Simulation summary

tetragonal rutile SnO$_2$, substitutional Zn on the Sn site, charge +1, spin 3/2, about Cs symmetry, nucleus: Sn with 6 O at 2.00 to 2.16 Å, 2.16 Å from the atom with the most spin, mean of 2 alike
functional: r2SCAN on HSE06 geometries
remark: a lower, rearranged state exists; the isotropic part lacks core polarization
isotropic ¹¹⁹Sn hyperfine coupling constant A$_{iso}$: 55.1 MHz
anisotropic ¹¹⁹Sn hyperfine coupling constant b (A∥ = a + 2b): 2.12 MHz